Simulation summary

Ta in place of one Al atom in the top plane of the Al/Ru-terminated RuAl(110) surface
functional: RPBE on rescaled rev-vdW-DF2 geometries
remark: the same calculation in rev-vdW-DF2 missed its lab check on pure metals
substitution energy (Ta taken from solid Ta, Al returned to solid Al): -0.01 eV
segregation energy (from the like site 4.2 Å deep, negative if this site is favored): 0.46 eV

beta-gallium sesquioxide in C2/m, #12, Be–Ti defect pair (Be_Ga–Ti_Ga), charge +1, spin 1/2, on the Ga site with 4 O at a mean 1.84 Å and the Ga site with 6 O at a mean 2.00 Å, about Cs symmetry, nucleus: Ga with 6 O at 1.91 to 2.10 Å, 2.1 Å from the atom with the most spin, mean of 2 alike
functional: hybrid DFT (HSE06)
remark: the isotropic part lacks core polarization
principal ⁶⁹Ga hyperfine value (smallest in size): -46.3 MHz
principal ⁶⁹Ga hyperfine value (middle in size): -46.7 MHz
principal ⁶⁹Ga hyperfine value (largest in size): -49.0 MHz

gas-phase dissociative electron attachment e⁻ + PMe2(NEt2) → PMe(NEt2)⁻ + CH3
functional: CCSD(T)//ωB97X-D3(BJ)
remark: not checked against measurements
thermochemical threshold energy at 0 K: 2.34 eV

Sc substituted for one N atom 2.1 Å below the TiN(100) surface, Sc relaxes off the site
functional: BEEF-vdW on rescaled rev-vdW-DF2 geometries
remark: the same calculation in rev-vdW-DF2 missed its lab check on pure metals; run without spin, though it may be magnetic; metastable, as a structure with a displaced host atom lies over 1 eV lower
substitution energy (Sc taken from solid Sc, N returned to gaseous NH3 minus 3/2 H2): 9.92 eV
segregation energy (from the like site 4.3 Å deep, negative if this site is favored): 0.38 eV

non-crystalline InGaZnO₄ formed by cooling at 3 kelvin per picosecond, In atom (bonded to 5 O; 3.61 Å from the defect) at an O vacancy with one H 3.4 Å away (charge -1; as H on metal; the missing O was bonded to 2 Ga and 2 Zn; the metals nearest to the vacant site are Zn at 1.3 Å, Zn at 1.6 Å, Ga at 2.3 Å, In at 2.8 Å and Ga at 3.2 Å)
functional: DFT (r2SCAN)
remark: not checked against measurements; a learned potential made the glass; it may ionize in a larger cell; metals trap two of the electrons, and in HSE06 such forms are almost never as stable as charge +1; without the cell's charged background, about 0.2 eV higher per unit of positive charge; with the core hole its sign may differ
initial-state In 1s binding-energy shift (relative to its element's mean in the defect-free film): 0.26 eV
initial-state In 1s binding-energy shift (relative to the same atom without the defect): -0.02 eV

otherwise H-covered Ge(001)-2×1, reaction Sb(CH3)3(g) → Sb(CH3)2* + CH3* (dissociative adsorption) at the two atoms of one dimer (bare Ge and bare Ge), 2.56 nm² cell
functional: r2SCAN+rVV10
remark: this method missed its lab check on barriers; one fragment hasn't reached its own site
activation barrier (from the adsorbed state): 1.60 eV
transition-state energy (relative to the separated reactants): 0.17 eV

hydroxylated α-quartz SiO₂(10-10) with 7.6 vicinal silanols nm⁻², etch step (*O)SiF3 + HF(g) + H2O(g) → *OH + H2O(g) + SiF4(g) (HF breaking the last Si-O back bond, with H2O as the proton's relay; once the site has reacted with 2 HF), 1.31 nm² cell
functional: HSE06-D3(BJ)//r2SCAN+rVV10
remark: r2SCAN+rVV10 missed its lab check on barriers; a higher saddle may lie on the way; a lower path may exist; the saddle covers only a later part of the step
activation barrier (from the adsorbed state): 1.50 eV
transition-state energy (relative to the separated reactants): 0.24 eV

2×1-reconstructed Si₀.₅Ge₀.₅(100) with one H on each dimer atom, modified by H-to-F replacement at 4.9 per nm², recoil ejection of SiF2 from the surface, kick along the outward normal to the group SiF2 as a whole, which has 2 Si-Si bonds to the surface and whose Si lies 3.01 Å below the highest atom, 1.22 nm² cell at 0 K, one trajectory after a recoil of 5.502 eV
functional: r2SCAN molecular dynamics
force pulling the SiF2 back (at 488.8 fs): -0.08 eV/Å
force pulling the SiF2 back (at 572.8 fs): -0.02 eV/Å
force pulling the SiF2 back (at 652.3 fs): 0.07 eV/Å

the gas-phase ligand exchange MoCl4 + Al(C2H5)3 → Mo(C2H5)Cl3 + Al(C2H5)2Cl
functional: transition-state theory with Eckart tunneling on PBE0-D3(BJ)//ωB97X-D3(BJ) (ωB97X-V for some structures)
remark: not checked against measurements; in ωB97M-V at 300 °C it's limited by collisions, so only an upper bound; a far lower saddle may exist; overstated, as the saddle lies below the reactants
log10 of the rate constant in cm³ molecule⁻¹ s⁻¹ (100 °C, high-pressure limit): -9.6
log10 of the rate constant in cm³ molecule⁻¹ s⁻¹ (200 °C, high-pressure limit): -9.5
log10 of the rate constant in cm³ molecule⁻¹ s⁻¹ (300 °C, high-pressure limit): -9.5
log10 of the rate constant in cm³ molecule⁻¹ s⁻¹ (400 °C, high-pressure limit): -9.5

amorphous mixed oxide of indium, gallium and zinc in the atomic proportions 1:3:2, Ga atom (bonded to 6 O; 3.89 Å from the defect) at interstitial H (charge +1; as a hydroxyl; nearest metals Zn at 2.3 Å, In at 2.6 Å, Ga at 2.8 Å, Zn at 2.9 Å and Ga at 2.9 Å)
functional: HSE06 on r2SCAN geometries
remark: such values missed their lab check; a learned potential made the glass; includes a lasting rearrangement of the glass
quadrupole coupling C_Q of ⁷¹Ga: 20.6 MHz

step Ir(acac)(CO)₂* → Ir(acac)(CO)* + CO* on an Ir(111) slab carrying 5.0 preadsorbed C₂H₅ per nm², 1.61 nm² cell, acac: acetylacetonate
functional: r2SCAN+rVV10//rev-vdW-DF2
remark: the same calculation in rev-vdW-DF2 missed its lab check on clean surfaces' barriers
activation barrier from the adsorbed reactant: 0.21 eV
energy of the transition state relative to the gas-phase reactant: -1.82 eV
energy of the transition state less that on the clean surface, both relative to the gas: 1.39 eV

amorphous ternary oxide containing gallium and zinc in a mole ratio of 1 to 2, O atom (bonded to 1 Ga and 3 Zn; 3.84 Å from the defect) at interstitial H (charge -1; as a hydroxyl; nearest metals Zn at 2.4 Å, Zn at 2.5 Å, Ga at 2.6 Å, Zn at 2.7 Å and Ga at 3.2 Å)
functional: DFT (r2SCAN)
remark: such values missed their lab check; a learned potential made the glass; the structure isn't a minimum in HSE06; metals trap two of the electrons, and in HSE06 such forms are almost never as stable as charge +1; includes a lasting rearrangement of the glass
quadrupole coupling C_Q of ¹⁷O: -2.28 MHz
field-gradient asymmetry η: 0.58

the gas-phase protolysis SiCl2(NH2)2 + NH3 → SiCl(NH2)3 + HCl
functional: r2SCAN-D4//ωB97X-D3(BJ)
reaction enthalpy at 298 K: 35.2 kJ/mol

Si solutes at the symmetric Σ11 (332)[1-10] tilt boundary in fcc Al, substituting for Al, 2.67 solute atoms per nm²
functional: r2SCAN + Landauer transport
remark: this method missed its lab check on pure metals' clean boundaries; may not be converged
specific resistance added to the clean boundary's: -0.016 fΩ m²
specific resistance: 0.351 fΩ m²
mean electron reflection probability: 32.8 %
Landauer conductance per area: 0.9342 ×10¹⁵ S/m²

mixed H/F-terminated Si(111) obtained by exchanging 7.8 H per nm² for F on the fully H-capped top Si atoms, one impact of a neutral 25 eV Ar atom, incident along the normal, on a line that passes 1.72 Å from F 1.6 Å above the top and 1.72 Å from Si at the top, slab at 0 K
functional: RPBE on r2SCAN geometries
remark: not checked against measurements; the slab is thin for this impact; one trajectory, not a mean
lasting energy change (of the relaxed slab and whatever left it, at rest, over the untouched slab and the free projectile): 6.90 eV

amorphous In-Ga oxide (In:Ga = 2:1), O atom (neighbours Ga at 1.85 Å (which has 4 O), In at 2.19 Å (5 O), In at 2.20 Å (6 O), In at 2.39 Å (6 O); 2.52 Å from the defect) at an O vacancy (charge +2; the missing O was bonded to 3 In; nearest metals In at 1.8 Å, In at 2.1 Å, In at 2.5 Å, In at 3.3 Å and Ga at 3.3 Å)
functional: DFT (r2SCAN)
remark: such values missed their lab check; a learned potential made the glass; includes a lasting rearrangement of the glass; the sign means little, as η is near 1
quadrupole coupling C_Q of ¹⁷O: -2.75 MHz
field-gradient asymmetry η: 0.92

wurtzite BeO in P63mc, F on O's site next to a vacancy of O, in the lowest form on its migration path
functional: hybrid DFT (HSE06)
remark: a rival form or path lies close; not checked against measurements
relaxation volume (charge +1, Fermi level at the valence band top): 0.2 Å³
relaxation volume (charge +1, Fermi level at the conduction band bottom): 8.2 Å³

zero-bias junction of FE ZrO₂(001) (Pca2_1) with Ti-terminated TiN(111) on both sides, 8 cation planes thick, rock-salt TiN strained to fit the film, abrupt single-domain model, polarization counted from cubic fluorite, with 1/2 H added for each outermost cation at its top interface, polarized toward the top interface
functional: PBEsol on r2SCAN+rVV10 geometries
remark: the same calculation in HSE06 missed its lab check
electron barrier (interface that the polarization points away from): 0.78 eV
electron barrier (interface that the polarization points toward): 0.52 eV
hole barrier (interface that the polarization points away from): 3.08 eV
hole barrier (interface that the polarization points toward): 3.33 eV

cubic scandium sesquioxide, Mg–vacancy defect pair (Mg_Sc–V_O), charge +1, on the Sc site with 6 O at 2.08 to 2.16 Å, atom: Mg with 5 O at 2.00 to 2.11 Å, part of the defect
functional: PBEsol ΔSCF on r2SCAN geometries
remark: such values missed their lab check, which had only other elements; the frozen core may make Mg's shifts 10 to 20% too large
core-level Mg 2p binding-energy shift (relative to Mg on Sc's site at charge -1): 0.41 eV

amorphous In-Ga-Zn oxide (In:Ga:Zn = 3:1:1), Ga atom (bonded to 4 O at 1.85 to 1.91 Å), defect-free, quenched sample 8
functional: r2SCAN with semicore states
remark: such values missed their lab check; a learned potential made the glass; the sign means little, as η is near 1
quadrupole coupling C_Q of ⁷¹Ga: -16.0 MHz

bare m-ZrO₂(-111) with adsorbed CF₃, coverage 0.75 per nm², reacted: split into CF (on O) and 2 × F (on Zr), 2 C-F bonds opened
functional: rev-vdW-DF2//r2SCAN+rVV10
remark: not checked against measurements; other products may be lower
reactive adsorption energy from the gas (negative if exothermic): -2.78 eV

diffusive transport of cobalt along the Σ3[1-10](111) symmetric tilt GB in copper (fcc)
functional: DFT (r2SCAN)
remark: this method missed its lab check
migration barrier of the pair of substitutional Co and a vacancy on Cu sites (along [1-10]): 0.83 eV
migration barrier of the pair of substitutional Co and a vacancy on Cu sites (along [11-2]): 0.83 eV

BaF₂ bulk in Fm-3m, etch reaction BaF2(s) + CO(g) → BaF2(CO)(g)
functional: r2SCAN+rVV10
overall reaction energy per atom removed: 3.78 eV

CHC(O)CHCO adsorbed on the Rh (100) facet
functional: RPBE//rev-vdW-DF2
remark: the same calculation in rev-vdW-DF2 missed its lab check
formation energy (against CH4(g), H2O(g) and H2(g)): 6.49 eV